ZrPtSe3Te (space group Cm), at 1 GPa by DFT (LDA) => DOS within ~0.2 eV of EF 0.257 states/eV per atom
As2 Cd1 Ga1 Pd10 (space group Pmmm) by DFT (r2SCAN) => ΔEf -0.46 eV per atom
Al2 In2 P3 Sb1 (space group Cm), on the lattice of Ga2Al2P3Sb by DFT-PBEsol => theoretical band gap 0.29 eV
γ-trigermanium tetranitride (space group Fd-3m), -2.4% biaxial strain in the (110) plane by hybrid DFT (HSE06) (remark: doubtful: two programs disagree under PBEsol) => strain-induced change in total energy 23.06 meV per atom
Al4 Cd1 S1 Sb4 (space group R3m) by DFT-PBEsol => directionally averaged hole effective mass (harmonic mean) 0.190 mₑ
Mg2Cu2PAs (space group P-6m2) by hybrid DFT (HSE06) (remark: doubtful: it includes the strain energy of another functional's geometry) => ΔEf -0.42 eV per atom
Au1 Co1 Cu1 Ni2 (space group P4mm), +0.8% biaxial strain in the (001) plane by DFT (r2SCAN) => theoretical band gap 0.00 eV
Ba1 Cu2 S4 Ti1 (space group I222), at 1.5 GPa by AM05 => directionally averaged hole effective mass (harmonic mean) 0.441 mₑ
BeCd2SSe2 (space group Imm2), on the lattice of BeZn2SSe2 by LMBJ => theoretical direct gap Eg,dir 2.810 eV
Ga1 Pt2 Si1 Zn4 (space group P-6) by PET-MAD-S 1.6 (machine-learned potential) => average volume per atom 15.3 Å³ per atom
S6 Sn1 Ta1 Zr1 (space group Cm) by optB88-vdW => DOS within ~0.2 eV of EF 0.271 states/eV per atom
B2 Ga1 P3 (space group Imm2) by PET-MAD-S 1.6 (machine-learned potential) => arithmetic mean of the Voigt and Reuss shear moduli 101.7 GPa, E_Hill 242.3 GPa, ν_VRH 0.191, Vickers hardness (empirical model) 15.36 GPa, vL (polycrystal) 8.575 km/s, transverse sound velocity vt of the polycrystalline aggregate 5.298 km/s
full-Heusler ZrCo2Ga (space group Fm-3m) by OFR2 => DOS within ~0.2 eV of EF 0.367 states/eV per atom, ⟨vF⟩ 3.527 10⁵ m/s, spin polarisation near the Fermi level 92.57 %, largest atomic spin magnetic moment 0.640 μ_B
Ag2 S3 Si1 (space group P21/c), +3% biaxial strain in the (001) plane by hybrid DFT (HSE06) => theoretical band gap 2.52 eV
NbWSe4 (space group Pm) by rVV10 => ΔEf -0.62 eV per atom
Cl (space group I-43m) by r2SCAN+D3(BJ) => directionally averaged hole effective mass (harmonic mean) 2.187 mₑ